Calculated properties

NiAu₈Sc₇S₁₆ [C2/m] by r2SCANh → calculated band gap 0.4 eV
Rb₃SmP₂S₈ [P2₁] by r2SCAN+rVV10 (remark: 4f levels left out) → calculated band gap 2.4 eV
AgPb₇Al₁₆Te₃₂ [I422] by HSEsol → calculated band gap 0.0 eV
Mg₃CdSe₄ [Pmn2₁] by G0W0 with spin-orbit coupling → calculated band gap 3.8 eV